First-principles data

| compound | symmetry | method | remark | result |
|---|---|---|---|---|
| Al5As3S3 | Pmm2 | r2SCAN | signs depend on the cell's orientation | ions' part of the Pockels coefficient (r51) 0.23 pm/V; ions' part of the Pockels coefficient (r23) -0.38 pm/V; ions' part of the Pockels coefficient (r42) -0.44 pm/V; ions' part of the Pockels coefficient (r13) 0.45 pm/V; ions' part of the Pockels coefficient (r33) 0.10 pm/V |
| tetragonal CuAl2AsSe2 | #119 | r2SCAN | signs depend on the cell's orientation | ions' part of the Pockels coefficient (r51) -0.11 pm/V; ions' part of the Pockels coefficient (r13) 0.22 pm/V |